Crystal	Space group	System	lab value	Functional	Remark	Result
monoclinic SbFeO2F2	C2/c, No. 15	under an applied pressure of 2 GPa	-	DFT (PBEsol)	doubtful: the result may have an error that comes from the set-up or the analysis	largest spin moment on one atom 3.699 μB
hexagonal ScBi2AlO6	P-6m2, No. 187	-	-	GW (G₀W₀@PBE)	-	calculated band gap 1.98 eV
VTi2MoSi8	P4/mmm	-	-	PET-OMat-S (machine-learned potential)	-	volume 13.8 Å³/atom
hexagonal RhCo	P-6m2, No. 187	-	-	PET-OMat-S (machine-learned potential)	-	bulk modulus 141 GPa
tetragonal ordered Sc0.5Al0.5N	P4/mmm, No. 123	(110) biaxial strain, ε = +0.8%	-	r2SCAN meta-GGA	-	volume 10.2 Å³/atom
hexagonal CsInO2	P6_3/mmc, No. 194	under an applied pressure of 4 GPa	-	DFT (PBEsol)	-	lattice constant a 3.376 Å; lattice constant c 13.02 Å; density 7.226 g/cm³; mean distance to the nearest neighbour 2.404 Å; shortest distance from Cs to its first shell of neighbours 2.911 Å; longest distance from Cs to its first shell of neighbours 2.911 Å
monoclinic VRu2NbO8	Pm, No. 6	-	-	r2SCAN meta-GGA	-	spin polarisation near the Fermi level 23.95 %; largest spin moment on one atom 1.121 μB
B2 PdAl	Pm-3m	at 20 GPa	-	DFT (PBEsol)	-	density of states within about 0.2 eV of the Fermi level 0.302 states/eV per atom; mean Fermi velocity 9.969 10⁵ m/s
trigonal LaScO3 (lanthanum scandate)	P3m1, No. 156	-	-	DFT (PBE)	-	lowest optical phonon at the zone centre (negative if imaginary) 124.0 cm⁻¹
19H-silicon carbide	-	-	SiC (cubic, F-43m): smallest direct gap 6.0 eV (300 K)	RPBE+D3	-	calculated smallest direct gap 3.106 eV
Al4PSbAs2	I-4	+1.6% biaxial strain in the (110) plane	-	DFT (PBEsol)	doubtful	electron effective mass 0.29 m_e
Gd4Ir9Ge5	R-3m	-	-	PBE+U	-	volume 17.8 Å³/atom